crystal	symmetry	case	theory	remark	result	experiment
ordered Ba0.5Sr0.5RuO3	No. 123	-1.5% biaxial strain in the (001) plane	PBE	-	density of states within about 0.2 eV of the Fermi level 0.492 states/eV per atom; energy relative to the unstrained cell 7.030 meV/atom; mean in-plane stress, positive in tension -5.596 GPa	-
PbSnBi2	No. 156	+1.5% biaxial strain in the (0001) plane, other dimensions held	PBE	doubtful	mean Fermi velocity 5.503 10⁵ m/s	-
In2GaP2Sb	No. 44	-	LDA	without LO-TO splitting	top optical phonon 355 cm⁻¹	-
FePt	No. 221	-	vdW-DF-cx	not the ground state	density of states within about 0.2 eV of the Fermi level 1.405 states/eV per atom; mean Fermi velocity 3.048 10⁵ m/s; spin polarisation near the Fermi level -82.64 %; largest spin moment on one atom 3.029 μB	FePt (CuAuI type, P4/mmm): ordered moment 2.8 μB (for Fe, 300 K, ordered, moment parallel to c, neutron diffraction)
AuAg2CuIn12	Pmm2	+1.6% biaxial strain in the (100) plane, other dimensions held	r²SCAN	-	density of states within about 0.4 eV of the Fermi level 0.342 states/eV per atom; mean in-plane stress, positive in tension 1.637 GPa	-
ordered SnS0.5Se0.5	No. 8	-	LDA	-	energy relative to the Pmn21 order 0.907 meV/atom	-
Mg2ZrSnO6	No. 225	-	PBEsol	-	mean electron mass 0.27 electron masses	-
Ag3Cu3AlSn	No. 6	+3.6% biaxial strain in the (001) plane	PBE+D3(BJ)	-	calculated band gap 0.00 eV	-